amorphous Ta2O5 with 4.7 OH groups/nm², C atom (in C2H6AlO; bonded to 3 H and C) of the adsorbed product of the step O-AlEt2* + H2O → O-AlEt(OH)* + C2H6 (earlier: AlEt3 monomer binds at O-H and loses Et as C2H6), coverage = 0.79/nm2 by r2SCAN+rVV10 (remark: one small patch, and a learned potential made the glass; the surface is metastable, as it has a lower form; the product may have lower forms) -> distance from C to its nearest bonded H neighbour 1.09 Å, C-H bond length (max) 1.10 Å, carbon–carbon bond length 1.53 Å, vertical distance above the highest heavy atom of the adsorbate-free surface 0.4 Å
otherwise H-covered diamond(110), reaction H(g) + CH3* → CH4(g) (abstraction by a radical) at a surface C atom, a neighbouring C bears H, 1.07 nm² cell by HSE06-D3(BJ)//r2SCAN+rVV10 (remark: r2SCAN+rVV10 missed its lab check on barriers) -> activation energy from the adsorbed state 0.99 eV, ETS relative to separated reactants 0.99 eV, barrier for the back reaction of the adsorbed products 2.93 eV, overall reaction barrier, maximum energy rise from any state to a subsequent state, including product desorption 0.99 eV
antiparallel bilayer of GaSe-type InS midway between AbbA BaaB and AbbA CbbC stacking, sites labeled bottom to top, uppercase for anions and lowercase for cations by r2SCAN+rVV10 (remark: not checked against measurements) -> total energy relative to AbbA BaaB stacking 20.95 meV per unit cell, spacing of the atomic planes bounding the van der Waals gap 3.158 Å
amorphous In-Ga-Zn oxide (In:Ga:Zn = 3:2:1), O atom (bonded to 1 In, 1 Ga and 1 Zn; 3.21 Å from the defect) at an O vacancy holding two H (charge +2; as one H on metal and a hydroxyl; the missing O was bonded to 2 In and 2 Ga; nearest metals Ga at 1.7 Å, In at 2.3 Å, In at 2.4 Å, Ga at 2.6 Å and In at 3.5 Å) by r2SCAN (remark: such values missed their lab check; a learned potential made the glass) -> oxygen-17 quadrupolar coupling C_Q 4.35 MHz, η (EFG) 0.87